HISS predicts that Cu substituting for Zn in CaZnSi (space group P63/mmc) (1 in 8) has a density of electronic states g(E) within roughly 0.4 eV on either side of the Fermi level of 0.129 states/eV per atom.
HISS predicts that the (001) surface plane of RbSrCl₃ (space group Pnma, no. 62) (7.6 Å film) (remark: doubtful: it includes the strain energy of another functional's geometry) has a surface energy γ of 0.24 J/m^2.